[PBEsol] Mg2Hg2Se3S (No. 6): energy of formation = -0.70 eV/atom